At the DFT (PBEsol) level, the band of the O-C stretch of CH3 bonded to O (mixed with the C-C stretch of CH2 bonded to C and Si; 3 modes per cell) at the reacting site after the step Si-H* + Si(nPr)(OMe)3 → Si-Si(nPr)(OMe)2* + MeOH on dimerized Si(100) slab (2×1 reconstruction, one terminal H per dimer atom) (A_cell = 1.2 nm²) (remark: not checked against measurements; the product may have lower forms; rough, from few k-points) shows an infrared band strength per cell, summed over the two in-plane axes of 590 km/mol.

At the rev-vdW-DF2 level, the band of the O-H stretch of OH bonded to Hf and Si (one mode per cell) at the reacting site after the step O-H* + HfCp(NMe2)3 → O-Hf(NMe2)3* + CpH on α-cristobalite SiO2(101) with 4.9 single silanols per nm² (1.6 nm² cell) (remark: not checked against measurements; the product may have lower forms) shows an IR intensity per cell with the field normal to the surface of 4.5 km/mol.